DFT results

[r2SCAN meta-GGA] In2Ga2P2SbAs (space group P1): E_rel (reference: Pm ordering, 62% unlike pairs) = 11.02 meV atom⁻¹
[DFT (PBEsol)] CuInSn2P4 (space group I-4), +1.2% shear strain between [100] and [001]: strain-induced change in total energy = 0.516 meV atom⁻¹, shear stress τ = 0.600 GPa
[r2SCAN meta-GGA] LiCdPO4 (space group I-4), +0.8% biaxial strain in the (110) plane: computed energy gap = 3.63 eV
[DFT (PBE)] BVSi2 (space group R3m), at 4 GPa: density of states N(E) averaged over approximately EF ± 0.2 eV = 0.445 states/eV per atom, avg. Fermi velocity vF = 4.665 10⁵ m/s